Simulation summary

At the RPBE//rev-vdW-DF2 level, the bond-breaking step that turns adsorbed CH2CH into adsorbed CH2C plus hydrogen adatom on Al/Ni-terminated NiAl(110) (remark: not checked against measurements) shows a reaction energy (each species adsorbed separately) of -0.03 eV.
According to LAK with a full core hole on r²SCAN geometries, an O atom (neighbours Ga at 1.84 Å (which has 4 O), Ga at 1.88 Å (5 O), In at 2.24 Å (5 O); 3.86 Å from the defect) at an O vacancy (charge +2; the missing O was bonded to 2 In and 1 Ga; nearest metals In at 2.1 Å, In at 2.7 Å, Ga at 3.0 Å, Ga at 3.1 Å and Ga at 3.2 Å) in amorphous In-Ga oxide (In:Ga = 1:1) (remark: such values missed their lab check; a learned potential made the glass; includes a lasting rearrangement of the glass) has a shift of the onset of the O K-edge absorption (relative to the same atom without the defect) of 0.08 eV and a shift of the centroid of the O K-edge absorption (relative to the same atom without the defect) of 0.31 eV.
At the PBE0-D3(BJ)//ωB97X-D3(BJ) level, gaseous ClO3 (name: chlorine trioxide) (remark: not checked against measurements) shows a vertical ionization energy of 12.22 eV, an adiabatic ionization energy of 11.10 eV, a vertical electron affinity of 3.22 eV and an anion vertical detachment energy of 4.34 eV.
At the rev-vdW-DF2 level, a 2-atom ruthenium cluster supported on hydroxylated α-Al2O3(0001) bearing 15.3 bridging OH per square nanometre (not reacted with the substrate) (remark: the same calculation in r2SCAN+rVV10 missed its lab check) shows an energy of the heaped or upright form less the flat-lying form of -0.38 eV.
At the HISS level, N on O's site in amorphous Ga-Zn oxide (Ga:Zn = 2:1) (at an O site originally bonded to Ga at 1.84 Å, Ga at 1.86 Å, Ga at 1.87 Å) (remark: a learned potential made the glass; not checked against measurements, and a related check on crystals missed; one site in one model) shows a transition level below conduction band (+1/-1) of 2.08 eV and a transition level above valence band (+1/-1) of 2.19 eV.
At the r²SCAN with half a core hole level, an O atom (neighbours Ga at 1.96 Å (which has 5 O), In at 2.04 Å (5 O), In at 2.20 Å (5 O), In at 2.24 Å (6 O)) in amorphous In-Ga-Zn-O (In:Ga:Zn = 3:1:2) (1 eV broadening applied, energies calibrated with the experimental ZnO peak, for defect-free quenched realization 4 after reorganising to a lower-energy structure) (remark: not checked against measurements; a learned potential made the glass) shows a peak cross-section of the O K-edge absorption (1st of 4 peaks) of 0.87 Mb, a peak cross-section of the O K-edge absorption (2nd of 4 peaks) of 0.99 Mb, a peak cross-section of the O K-edge absorption (3rd of 4 peaks) of 0.91 Mb and a peak cross-section of the O K-edge absorption (4th of 4 peaks) of 0.79 Mb.
At the ωB97X-D3(BJ) level, the transition state of the gas-phase ligand exchange SiH3N(CH3)2 + SiH2I2 → SiH3I + SiH2IN(CH3)2 (singlet path) shows a magnitude of the imaginary frequency of 251 cm-1 and a total Hirshfeld charge on the first reactant's atoms of 0.16 e.
According to ωB97M-V//PBE0-D3(BJ), the gas-phase reaction TiCl3(OPh) → TiCl3 + OPh (remark: not checked against measurements; unsure, as CCSD(T) disagrees) has a bond dissociation enthalpy at 298 K of 294.3 kJ/mol, a Gibbs energy of reaction at 298 K and 1 bar of 245 kJ/mol, a Gibbs energy of reaction at 500 K and 1 bar of 209 kJ/mol and a Gibbs energy of reaction at 700 K and 1 bar of 173 kJ/mol.
According to r²SCAN with HSE06 band edges, Fe on the Ga site in ZnInGaO4 (indium gallium zinc oxide) in R3m (remark: such peaks were too low in GaN; this method missed its lab check on levels) has an emission peak if radiative (electron capture at charge +1) of 0.79 eV.
According to rev-vdW-DF2, *Al(C2H5)3 decomposition to *Al(C2H5)2 + *C2H5 over the Al-terminated (001) facet of θ-phase CuAl2 with acetylacetonate (acac) preadsorbed at 1.1 nm⁻² (1.83 nm² cell, acac: acetylacetonate) (remark: this method missed its lab check on clean surfaces' barriers; the clean surface's cell may differ in width) has an energy of the transition state less that on the clean surface, both relative to the gas of -0.07 eV.
At the a collision-limit estimate on ωB97M(2)//PBE0-D3(BJ) level, the gas-phase reaction ZrCl(OiPr)3 → ZrCl(OiPr)2 + OiPr (remark: not checked against measurements) shows a log10 of an upper bound on the high-pressure rate constant in s⁻¹ (200 °C) of -33.8, a log10 of an upper bound on the high-pressure rate constant in s⁻¹ (300 °C) of -24.4 and a log10 of an upper bound on the high-pressure rate constant in s⁻¹ (400 °C) of -17.7.
According to r²SCAN+rVV10, rutile TiO2 with 1 Al_Ti and 1 H_i per 8-f.u. cell (epitaxial (001) film at a biaxial strain of 0%, most stable of the arrangements tested, P1 structure) (remark: not checked against measurements) has an effective coordination number of Ti of 5.7, a largest displacement of Ti from its ideal site of 0.23 Å, a largest displacement of O from its ideal site of 0.22 Å, a mean bond length of H of 0.979 Å, a shortest bond of H of 0.979 Å and an effective coordination number of H of 1.
According to ωB97M-V//ωB97X-D3(BJ), gaseous Ti(SiH3)4 (name: tetrakis(silyl)titanium) (remark: not checked against measurements; unsure, as CCSD(T) disagrees) has an adiabatic ionization energy (the cation is rearranged) of 5.00 eV.
According to r²SCAN with HSE06 band edges, Hf on the Zn site in zinc blende ZnSe (Δμ_i = 0 for all elements, relative to the elemental phases) (remark: not checked against measurements) has a formation energy with Fermi level in mid gap of 0.06 eV and a most stable charge with Fermi level in mid gap of 2 e.
At the BEEF-vdW on rescaled rev-vdW-DF2 geometries level, a single Mo-for-Si substitution in the terminating Si plane of ZrSi2(021) (axes c < a < b) (remark: the same calculation in rev-vdW-DF2 missed its lab check on pure metals) shows a substitution energy (Mo taken from solid Mo, Si returned to solid Si) of 2.56 eV and a segregation energy (from the like site 5.6 Å deep, negative if this site is favored) of 0.61 eV.
According to PBEsol ΔSCF on r²SCAN+rVV10 geometries, a C atom (in C2H6Ga; bonded to 3 H and Ga) of the adsorbed product of the step GaMe3 → GaMe2* + Me* on Mo(110) (clean surface) (coverage = 0.89/nm2) (remark: not checked against measurements; the product may have lower forms) has a core-level C 1s binding-energy shift (relative to C bonded to 3 H and Ga in gaseous GaMe3, after adding the adsorbate-free surface's work function) of -1.41 eV.